First-principles data

| formula | method | calculated absorption onset relative to the band gap [eV] | direct-transition absorption onset at α = 10 × 10⁴ cm⁻¹ [eV] | direct absorption coefficient at 589 nm [per μm] | limiting efficiency of a 0.5-micrometre-thick solar cell based on the direct absorption spectrum [%] |
|---|---|---|---|---|---|
| infinite-layer CaCuO2 | r2SCAN shifted to the HSE06 gap | 0.86 | 3.26 | 0.00 | 1.9 |